With RPBE//r2SCAN+rVV10, we obtain for the reaction C12H28NSi* → CH3* + C11H25NSi* at a full inhibitor layer of (dimethylamino)dimethyl(octyl)silane (bound by SiMe2(nOct)(NMe2) → SiC12H28N* + ½ H2; 1.1 per nm²) on pristine TiN(100) (slab cell with a surface area of 1.78 nm²) (remark: r2SCAN+rVV10 missed its lab check on layers' densities and losses; a higher saddle may lie on the way; the saddle may be that of another motion) an activation barrier of 2.26 eV.

Calculations on the reaction C3H7O* + H2 → iPrOH + H* at a full inhibitor layer of isopropanol (bound by iPrOH → C3H7O* + ½ H2; 3.8 per nm²) on clean (0001) surface of ruthenium (slab cell with a surface area of 1.57 nm²) with rev-vdW-DF2//r2SCAN+rVV10 (remark: r2SCAN+rVV10 missed its lab check on layers' densities and losses; a lower path may exist; the adsorbed molecule has a nearly broken bond) yield an activation barrier (from the adsorbed state) of 0.56 eV.

Calculations on the reaction Si-H* + HfCp(NMe2)3 → Si-NMe2* + HfH(C5H5)(NMe2)2 (HfCp(NMe2)3 = (cyclopentadienyl)tris(dimethylamido)hafnium) on β-phase Si<sub>3</sub>N<sub>4</sub> (0001) facet with areal densities [Si-H] = 6.0 nm⁻² and [NH] = 6.0 nm⁻² (slab cell with a surface area of 1.50 nm²) with HSE06-D3(BJ)//r2SCAN+rVV10 (remark: r2SCAN+rVV10 missed its lab check on barriers) yield an activation barrier (from the adsorbed state) of 1.63 eV and a transition-state energy (relative to the separated reactants) of 0.72 eV.

Calculations on the reaction Mo(PhEt)2 → Mo(PhEt)* + PhEt (Mo(PhEt)2 = bis(ethylbenzene)molybdenum) on chlorinated monoclinic HfO2(-111), with 2.3 terminal Cl and 6.9 bridging Cl per nm² (1.31 nm² cell) with rev-vdW-DF2//r2SCAN+rVV10 (remark: r2SCAN+rVV10 missed its lab check on barriers; a lower path may exist; a spin crossing wasn't calculated; an electron probably moves on adsorption; includes the strain of a crowded layer; the saddle may be that of another motion) yield an activation barrier (from the adsorbed state) of 1.77 eV.

With optB88-vdW//r2SCAN+rVV10, we obtain for the reaction Si-H* + Ru(dmbd)(CO)3 → Si-Ru(CO)3(dmbd·H)* (Ru(dmbd)(CO)3 = tricarbonyl(2,3-dimethylbutadiene)ruthenium) on H-passivated 4H-SiC(0001) with one H atom per top-layer Si (slab cell with a surface area of 0.98 nm²) (remark: r2SCAN+rVV10 missed its lab check on barriers; on the hexagonally stacked one of this polytype's two terraces) an activation barrier (from the adsorbed state) of 2.28 eV and a transition-state energy (relative to the separated reactants) of 1.67 eV.

Calculations on the reaction C5H13O3Si* + H* → C5H14O3Si at a full inhibitor layer of trimethoxy(propyl)silane (bound by Si(nPr)(OMe)3 + H* → SiC5H13O2* + CH4O; 2.0 per nm²) on amorphous WO3 with 4.1 OH per nm² (a model of tungsten's native oxide) (1.46 nm² cell) with rev-vdW-DF2//r2SCAN+rVV10 (remark: r2SCAN+rVV10 missed its lab check on layers' densities and losses; one patch of a glass that a learned potential made; the reference surface relaxed to a lower form) yield an activation barrier of 1.82 eV and a reaction energy (to the adsorbed products) of 0.60 eV.

With rev-vdW-DF2//r2SCAN+rVV10, we obtain for the reaction N-H* + HfCp(NMe2)3 → N-Hf(C5H5)(NMe2)2* + HNMe2 (HfCp(NMe2)3 = (cyclopentadienyl)tris(dimethylamido)hafnium) on Si(100)(2×1) saturated with one NH<sub>2</sub>/H pair per dimer (all NH<sub>2</sub> on one side of the row) (slab cell with a surface area of 1.18 nm²) (remark: r2SCAN+rVV10 missed its lab check on barriers) an activation barrier (from the adsorbed state) of 0.55 eV and a transition-state energy (relative to the separated reactants) of -0.11 eV.

With HSE06-D3(BJ)//r2SCAN+rVV10, we obtain for the reaction O-H* + HfCp2Me2 → O-Hf(C5H5)Me2* + CpH (HfCp2Me2 = bis(cyclopentadienyl)dimethylhafnium) on native cobalt oxide, modelled as wurtzite CoO(0001) with 5.7 bridging OH/nm² (slab cell with a surface area of 1.40 nm²) (remark: r2SCAN+rVV10 missed its lab check on barriers; a lower path may exist) an activation barrier (from the adsorbed state) of 0.99 eV and a transition-state energy (relative to the separated reactants) of 0.13 eV.

With HSE06-D3(BJ)//r2SCAN+rVV10, we obtain for the reaction C4H7O2* + H2 → nPrCOOH + H* at a full inhibitor layer of butanoic acid (bound by nPrCOOH + OH* → C4H7O2* + H2O; 4.5 per nm²) on amorphous Al<sub>2</sub>O<sub>3</sub> surface with an OH density of 7.2 nm⁻² (slab cell with a surface area of 1.11 nm²) (remark: r2SCAN+rVV10 missed its lab check on layers' densities and losses; a higher saddle may lie on the way; one patch of a glass that a learned potential made; the reference surface relaxed to a lower form; the slab has a lower form) an activation barrier (from the adsorbed state) of 1.83 eV and a transition-state energy (relative to the separated reactants) of 1.75 eV.

Calculations on the reaction Cl* + PH2(tBu) → H* + PH(tBu)Cl (PH2(tBu) = (tert-butyl)phosphine) on chlorine-passivated Si<sub>0.5</sub>Ge<sub>0.5</sub>(100)-(2×1) surface with a single Cl on every dimer atom (slab cell with a surface area of 1.22 nm²) with rev-vdW-DF2//r2SCAN+rVV10 (remark: r2SCAN+rVV10 missed its lab check on barriers; a lower path may exist; a lower, reacted state exists; one random arrangement of the alloy) yield an activation barrier (from the adsorbed state) of 1.96 eV.

With optB88-vdW//r2SCAN+rVV10, we obtain for the reaction Hf(NEtMe)4 → Hf(NEtMe)3* + NEtMe* (with further changes of bonds; Hf(NEtMe)4 = tetrakis(ethylmethylamido)hafnium) on hydroxylated wurtzite ZnO(0001), with 5.6 bridging OH per nm² (1.08 nm² cell) (remark: r2SCAN+rVV10 missed its lab check on barriers; crowded by its periodic images; includes a rearrangement of the surface; the polar slab has an unscreened field) an activation barrier (from the adsorbed state) of 0.65 eV.

With RPBE//r2SCAN+rVV10, we obtain for the reaction MoOF3* + H2 → MoHF3(OH)* on disordered RuO2 layer on Ru(0001), with 3.8 OH per nm² (a model of ruthenium's native oxide), carrying the product of O-H* + MoOF4 → O-MoOF3* + HF (slab cell with a surface area of 1.57 nm²) (remark: not checked against measurements; its electronic state is in doubt; one patch of a glass that a learned potential made) an activation barrier (from the adsorbed state) of 1.93 eV, a transition-state energy (relative to the separated reactants) of 2.05 eV and a reaction energy (from the separated reactants to the adsorbed products) of 1.21 eV.

With HSE06-D3(BJ)//r2SCAN+rVV10, we obtain for the reaction Si-H* + Mo(PhEt)2 → Si-Mo(PhEt)(PhEt·H)* (Mo(PhEt)2 = bis(ethylbenzene)molybdenum) on SiO<sub>2</sub>(101) (α-cristobalite, 4.9 Si-H/nm²) (slab cell with a surface area of 1.63 nm²) (remark: r2SCAN+rVV10 missed its lab check on barriers; a lower path may exist; the saddle may be that of another motion) an activation barrier (from the adsorbed state) of 1.92 eV and a transition-state energy (relative to the separated reactants) of 1.16 eV.

Calculations on the reaction MoO2(acac)2 → MoO(acac)2* + O* (MoO2(acac)2 = bis(acetylacetonato)dioxomolybdenum) on clean (111) surface of platinum (slab cell with a surface area of 1.67 nm²) with r2SCAN+rVV10 (remark: this method missed its lab check on barriers; a higher saddle may lie on the way; an unconfirmed saddle; its electronic state is in doubt) yield an activation barrier (from the adsorbed state) of 1.22 eV and a transition-state energy (relative to the separated reactants) of -1.41 eV.

Calculations on the reaction MoOCl4 → MoOCl3* + Cl* on clean c-TaN(100), distorted (slab cell with a surface area of 1.54 nm²) with optB88-vdW//r2SCAN+rVV10 (remark: r2SCAN+rVV10 missed its lab check on barriers; a bond of the adsorbed molecule is much longer than in the gas; a structure isn't fully relaxed; its electronic state is in doubt; other bonds change too; the ideal slab's distortion is peculiar to this cell) yield an activation barrier (from the adsorbed state) of 0.37 eV.

With rev-vdW-DF2//r2SCAN+rVV10, we obtain for the reaction MoF6 → MoF5* + F* at a full inhibitor layer of butanal (bound by butanal → C4H7O* + ½ H2; 4.0 per nm²) on clean (110) surface of tungsten (slab cell with a surface area of 1.48 nm²) (remark: not checked against measurements; from a constrained structure, not a true saddle; the adsorbed precursor is ionized, so this holds only at about one per cell; the top may be a constrained point on the way into the layer) an activation barrier (from the adsorbed state) of 0.66 eV.